| crystal | symmetry | functional | average volume per atom [Å3/atom] |
|---|---|---|---|
| Sc7Ni2Te2 | Imm2, orthorhombic | r2SCAN | 21.5 |